MgCdS2 in #115
functional: PBEsol+D3(BJ)
bulk modulus: 63 GPa